Calculated properties

Sc3Ru2Ni in No. 123, Zn atom occupying a Ni lattice site (ZnNi), substitution level 1/4 by PBEsol → energy of substitution 0.30 eV
InGa2N2As in No. 156, Pb atom occupying an In lattice site (PbIn) (site 2 of 2), substitution level 1/8 by LDA (remark: doubtful: it includes the strain energy of another functional's geometry) → energy of substitution 1.71 eV
Ru3PtGa4 in No. 166, Cd atom occupying a Ga lattice site (CdGa) (14-fold site), substitution level 1/16 by MACE-MPA-0 (machine-learned potential) → energy of substitution 1.62 eV
Ba2IrPt3Ge4 in No. 115, Cs atom occupying a Ba lattice site (CsBa), substitution level 1/8 by r²SCAN+SOC (remark: doubtful: it includes the strain energy of another functional's geometry) → energy of substitution 2.91 eV
In6AsSb5 in P1, Ga substituting for In (site 3 of 6), 1 in 18 by PBEsol → energy of substitution -0.10 eV
V2GaC MAX phase, Cl atom occupying a C lattice site (Cl_C), substitution level 1/8 by r²SCAN → energy of substitution 3.55 eV
Ti2ZnN MAX phase, Ni atom occupying a Zn lattice site (NiZn), substitution level 1/8 by PET-OMat-S (machine-learned potential) → energy of substitution 0.31 eV
Cs2PdH2 in I4/mmm, Sr substituting for Cs, 1 in 10 by r²SCAN → energy of substitution -0.21 eV
WSi7C8 in No. 6, Ge atom occupying a C lattice site (GeC) (site 2 of 8), substitution level 1/16 by MACE-MPA-0 (machine-learned potential) → energy of substitution 3.75 eV
Ge6S3SeTe2 in No. 1, Sb atom occupying a Te lattice site (SbTe) (site 1 of 2), substitution level 1/4 by LDA → energy of substitution 0.55 eV
ZrTi2TaN4 in P2/m, Bi substituting for Ta, 1 in 4 by PBEsol → energy of substitution 6.50 eV
C40 chromium disilicide, Li atom occupying a Si lattice site (LiSi), substitution level 1/18 by PBEsol (remark: doubtful) → energy of substitution 0.96 eV
YSi3 in No. 139, In atom occupying an Y lattice site (InY) (17-fold site), substitution level 1/8 by r²SCAN (remark: doubtful) → energy of substitution 3.25 eV
TiNb2 in I4/mmm, Ta substituting for Ti, 1 in 9 by HSE06 → energy of substitution -0.24 eV
CaY3Pt8 in No. 156, Cu atom occupying a Pt lattice site (CuPt) (site 2 of 4), substitution level 1/24 by SevenNet-0 (machine-learned potential) → energy of substitution 0.64 eV
cubic tin dioxide in No. 205, Mg atom occupying a Sn lattice site (MgSn), substitution level 1/16 by r²SCAN (remark: doubtful) → energy of substitution 2.03 eV